Q: What does scalar-relativistic LDA give for the lithium–titanium neutral-atom pair in isolation (lowest electronic state found, relative to the separate atoms) (remark: not checked against measurements)?
A: The interaction potential at an internuclear distance of 2.2 Å is -1.042 eV.

Task: estimate the scalar-relativistic CCSD(T) result for the scandium–rubidium neutral-atom pair in isolation (lowest electronic state found, relative to the separate atoms) (remark: not checked against measurements).
Answer: interaction potential at an internuclear distance of 1.5 Å 23.32 eV, interaction potential at an internuclear distance of 1.6 Å 16.67 eV, interaction potential at an internuclear distance of 1.8 Å 8.641 eV, interaction potential at an internuclear distance of 2 Å 4.560 eV, interaction potential at an internuclear distance of 2.2 Å 2.556 eV and interaction potential at an internuclear distance of 2.4 Å 1.550 eV

Task: estimate the scalar-relativistic CCSD(T) result for the sulfur–selenium neutral-atom pair in isolation (lowest electronic state found, relative to the separate atoms) (remark: not checked against measurements).
Answer: interaction potential at an internuclear distance of 1.5 Å 5.837 eV, interaction potential at an internuclear distance of 1.6 Å 1.494 eV, interaction potential at an internuclear distance of 1.8 Å -2.656 eV and interaction potential at an internuclear distance of 2 Å -3.700 eV

Task: estimate the scalar-relativistic MP2 result for the scandium–cesium neutral-atom pair in isolation (lowest electronic state found, relative to the separate atoms) (remark: not checked against measurements).
Answer: interaction potential at an internuclear distance of 0.9 Å 280.1 eV, interaction potential at an internuclear distance of 1 Å 192.3 eV, interaction potential at an internuclear distance of 1.1 Å 130.9 eV, interaction potential at an internuclear distance of 1.2 Å 90.09 eV, interaction potential at an internuclear distance of 1.3 Å 63.92 eV and interaction potential at an internuclear distance of 1.4 Å 45.59 eV

Q: What does scalar-relativistic MP2 give for the beryllium–osmium neutral-atom pair in isolation (lowest electronic state found, relative to the separate atoms) (remark: not checked against measurements; lacks spin-orbit coupling, which matters here)?
A: The interaction potential at an internuclear distance of 0.7 Å is 157.0 eV, the interaction potential at an internuclear distance of 0.8 Å is 93.31 eV, the interaction potential at an internuclear distance of 0.9 Å is 56.08 eV, the interaction potential at an internuclear distance of 1 Å is 34.39 eV, the interaction potential at an internuclear distance of 1.1 Å is 21.46 eV and the interaction potential at an internuclear distance of 1.2 Å is 13.21 eV.

Q: What does scalar-relativistic Hartree-Fock give for the fluorine–sulfur neutral-atom pair in isolation (lowest electronic state found, relative to the separate atoms) (remark: not checked against measurements)?
A: The interaction potential at an internuclear distance of 0.35 Å is 955.2 eV, the interaction potential at an internuclear distance of 0.4 Å is 686.1 eV, the interaction potential at an internuclear distance of 0.45 Å is 512.2 eV, the interaction potential at an internuclear distance of 0.5 Å is 395.4 eV, the interaction potential at an internuclear distance of 0.6 Å is 240.9 eV and the interaction potential at an internuclear distance of 0.7 Å is 134.3 eV.

Q: What does scalar-relativistic r2SCAN give for the helium–molybdenum neutral-atom pair in isolation (lowest electronic state found, relative to the separate atoms) (remark: not checked against measurements)?
A: The interaction potential at an internuclear distance of 0.07 Å is 9956.7 eV, the interaction potential at an internuclear distance of 0.1 Å is 5813.5 eV, the interaction potential at an internuclear distance of 0.125 Å is 4023.9 eV, the interaction potential at an internuclear distance of 0.15 Å is 2915.6 eV, the interaction potential at an internuclear distance of 0.2 Å is 1699.6 eV and the interaction potential at an internuclear distance of 0.25 Å is 1102.4 eV.

Task: estimate the scalar-relativistic ωB97M-V result for the germanium–krypton neutral-atom pair in isolation (lowest electronic state found, relative to the separate atoms) (remark: not checked against measurements).
Answer: interaction potential at an internuclear distance of 2 Å 3.020 eV, interaction potential at an internuclear distance of 2.2 Å 1.361 eV, interaction potential at an internuclear distance of 2.4 Å 0.561 eV, interaction potential at an internuclear distance of 2.6 Å 0.182 eV and interaction potential at an internuclear distance of 2.8 Å 0.014 eV

Task: estimate the scalar-relativistic PBE0 result for an isolated pair of neutral B and S atoms (lowest electronic state found, relative to the separate atoms) (remark: not checked against measurements).
Answer: interaction potential at an internuclear distance of 0.3 Å 880.8 eV, interaction potential at an internuclear distance of 0.35 Å 614.3 eV, interaction potential at an internuclear distance of 0.4 Å 437.8 eV, interaction potential at an internuclear distance of 0.45 Å 319.1 eV, interaction potential at an internuclear distance of 0.5 Å 238.1 eV and interaction potential at an internuclear distance of 0.6 Å 142.0 eV

Q: What does scalar-relativistic ωB97M-V give for the tellurium–rhenium neutral-atom pair in isolation (lowest electronic state found, relative to the separate atoms) (remark: not checked against measurements)?
A: The interaction potential at an internuclear distance of 0.4 Å is 8436.4 eV, the interaction potential at an internuclear distance of 0.45 Å is 5843.7 eV, the interaction potential at an internuclear distance of 0.5 Å is 4183.5 eV, the interaction potential at an internuclear distance of 0.6 Å is 2301.7 eV, the interaction potential at an internuclear distance of 0.7 Å is 1321.2 eV and the interaction potential at an internuclear distance of 0.8 Å is 782.1 eV.

Q: What does scalar-relativistic MP2 give for the sodium–cesium neutral-atom pair in isolation (lowest electronic state found, relative to the separate atoms) (remark: not checked against measurements)?
A: The interaction potential at an internuclear distance of 3.25 Å is -0.271 eV.

Task: estimate the scalar-relativistic ωB97M-V result for an isolated pair of neutral Cr and Te atoms (lowest electronic state found, relative to the separate atoms) (remark: not checked against measurements).
Answer: interaction potential at an internuclear distance of 0.3 Å 7963.4 eV, interaction potential at an internuclear distance of 0.35 Å 5378.7 eV, interaction potential at an internuclear distance of 0.4 Å 3778.9 eV, interaction potential at an internuclear distance of 0.45 Å 2739.6 eV, interaction potential at an internuclear distance of 0.5 Å 2008.7 eV and interaction potential at an internuclear distance of 0.6 Å 1088.1 eV

Task: estimate the scalar-relativistic LDA result for the germanium–cadmium neutral-atom pair in isolation (lowest electronic state found, relative to the separate atoms) (remark: not checked against measurements).
Answer: interaction potential at an internuclear distance of 0.8 Å 440.2 eV, interaction potential at an internuclear distance of 0.9 Å 277.1 eV, interaction potential at an internuclear distance of 1 Å 172.3 eV, interaction potential at an internuclear distance of 1.1 Å 106.8 eV, interaction potential at an internuclear distance of 1.2 Å 66.70 eV and interaction potential at an internuclear distance of 1.3 Å 42.06 eV

Task: estimate the scalar-relativistic MP2 result for an isolated pair of neutral Be and Lu atoms (lowest electronic state found, relative to the separate atoms) (remark: not checked against measurements).
Answer: interaction potential at an internuclear distance of 0.15 Å 8510.8 eV, interaction potential at an internuclear distance of 0.2 Å 4699.6 eV, interaction potential at an internuclear distance of 0.25 Å 2838.7 eV, interaction potential at an internuclear distance of 0.3 Å 1842.6 eV, interaction potential at an internuclear distance of 0.35 Å 1253.3 eV and interaction potential at an internuclear distance of 0.4 Å 875.6 eV

Q: What does scalar-relativistic PBE0 give for an isolated pair of neutral Ru and Ag atoms (lowest electronic state found, relative to the separate atoms) (remark: not checked against measurements)?
A: The interaction potential at an internuclear distance of 2.4 Å is -1.222 eV.

Q: What does scalar-relativistic PBE0 give for an isolated pair of neutral Tc and Tl atoms (lowest electronic state found, relative to the separate atoms) (remark: not checked against measurements)?
A: The interaction potential at an internuclear distance of 0.4 Å is 7896.3 eV, the interaction potential at an internuclear distance of 0.45 Å is 5506.6 eV, the interaction potential at an internuclear distance of 0.5 Å is 3943.5 eV, the interaction potential at an internuclear distance of 0.6 Å is 2174.3 eV, the interaction potential at an internuclear distance of 0.7 Å is 1263.6 eV and the interaction potential at an internuclear distance of 0.8 Å is 746.7 eV.